DFT results

Crystal & Space group & Case & Theory & Result \\
\hline
NiB12 & R-3m & - & r2SCAN & incompressibility 198 GPa \\
Y2Au3Al5 & Cmc21 & - & r2SCAN & ρ_el-ph (T = 300 K, lowest-resistivity direction) 15.72 micro-ohm cm; resistivity anisotropy ρ_max/ρ_min 8.74; phonon contribution to the resistivity at 77 K (Ziman formula, r2SCAN meta-GGA) 5.01 micro-ohm cm; r2SCAN relative temperature coefficient of the electron-phonon resistivity, d(ln ρ)/dT, at 300 K 0.368 % per K; Drude relaxation time at 300 K (r2SCAN) 13.6 fs; Drude plasma frequency calculated with r2SCAN 3.35 eV \\
Cs2Te2S & Pnma & - & r²SCAN+rVV10 & magnetization M 0.00 Bohr magnetons per atom \\
ordered NaSn0.5Ge0.5Br3 & R3 & - & r²SCAN+rVV10 & enthalpy of formation -1.11 eV/atom \\
CdIn2GeP4 & I-42m & - & HSE06 & calculated band gap 1.52 eV \\
Rb21Ge5O4 & I-4 & - & PBEsol & calculated density 2.17 g/cc; density of states at the Fermi level 0.49 per eV per atom \\
Sr2La2Ge2O9 & P2_1/c & - & r2SCAN & average volume per atom 16.5 Å3/atom \\
AlSb & F-43m & temperature: 600, bands: hse06, carriers: electrons, doping: 19 & r²SCAN's bands fitted to HSE06's (with spin-orbit coupling) & HSE06+SOC band gap of the bands used 1.56 eV \\
AgZn2InSe4 & I-4 & - & HSE06 & frequency of the highest optical mode at Γ calculated with the HSE06 hybrid functional, neglecting LO–TO splitting 212 1/cm; maximum IR mode intensity calculated with HSE06 505 km/mol per formula unit; summed intensity of all IR-active modes per unit volume with the HSE06 hybrid functional 6.54 km/mol per Å³; fraction of the total IR intensity in the strongest line (HSE06) 38 %; position of the strongest IR peak (HSE06) 198 1/cm \\
W2MnCoB2 & Pmn2_1 & gap: HSE06, wavelength: 365, period: 100, width: 30, height: 150 & Meep, on r²SCAN & wire-grid polarisation extinction ratio for 365 nm light 36.7 dB; wire-grid polarizer transmittance at 365 nm 64 % \\
Sc4Zr5 & R-3m & (01-18)-oriented surface & r2SCAN & γ_surf 1.51 J/m2 \\
NaAu3Ga4S8 & C2 & - & r²SCANh & magnetization M 0.00 Bohr magnetons per atom \\